Calculated properties

Calculations on an In atom (bonded to 6 O; 3.86 Å from the defect) at interstitial H (charge -1; as H on metal; nearest metals In at 1.7 Å, In at 3.1 Å, In at 3.1 Å, In at 3.2 Å and In at 3.5 Å) in In$_2$O$_3$ in the amorphous state with r2SCAN meta-GGA (remark: not checked against measurements; a learned potential made the glass; usually not the lowest form at this charge; includes a lasting rearrangement of the glass; without the cell's charged background, about 0.2 eV higher per unit of positive charge; with the core hole its sign may differ) yield an In 1s XPS binding energy shift (initial-state approximation) referenced to the mean of all In sites in the defect-free film of -0.11 eV and an initial-state chemical shift of the In 1s XPS binding energy from the same atom's defect-free value of 0.10 eV.
With r2SCAN meta-GGA, we obtain for an In atom (bonded to 6 O; 2.71 Å from the defect) at two interstitial H from a split H2 (charge 0; as one H on metal and a hydroxyl; the metals nearest to either H are Zn at 1.6 Å, Zn at 2.4 Å, In at 2.5 Å, Zn at 2.6 Å and In at 2.7 Å) in amorphous indium zinc oxide with an atomic In:Zn ratio of 2:1 (remark: not checked against measurements; a learned potential made the glass; with the core hole its sign may differ) an In 1s XPS binding energy shift (initial-state approximation) referenced to the mean of all In sites in the defect-free film of -0.10 eV and an initial-state chemical shift of the In 1s XPS binding energy from the same atom's defect-free value of 0.18 eV.
Calculations on an In atom (bonded to 5 O; 3.67 Å from the defect) at an O vacancy (charge +2; the missing O was bonded to 1 In and 2 Zn; nearest metals Zn at 2.0 Å, Zn at 2.1 Å, In at 2.3 Å, Zn at 3.2 Å and In at 3.6 Å) in amorphous indium zinc oxide with an atomic In:Zn ratio of 5:1 with r2SCAN meta-GGA (remark: not checked against measurements; a learned potential made the glass; without the cell's charged background, about 0.2 eV higher per unit of positive charge; with the core hole its sign may differ) yield an In 1s XPS binding energy shift (initial-state approximation) referenced to the mean of all In sites in the defect-free film of 0.22 eV and an initial-state chemical shift of the In 1s XPS binding energy from the same atom's defect-free value of -0.01 eV.
Calculations on an In atom (bonded to 4 O; 3.51 Å from the defect) at an O vacancy (charge 0; the missing O was bonded to 1 In and 2 Ga; nearest metals Ga at 1.5 Å, Ga at 1.7 Å, In at 2.3 Å, In at 3.5 Å and In at 3.6 Å) in amorphous In-Ga oxide (In:Ga = 1:1) with r2SCAN meta-GGA (remark: not checked against measurements; a learned potential made the glass; with the core hole its sign may differ) yield an In 1s XPS binding energy shift (initial-state approximation) referenced to the mean of all In sites in the defect-free film of 0.12 eV and an initial-state chemical shift of the In 1s XPS binding energy from the same atom's defect-free value of 0.05 eV.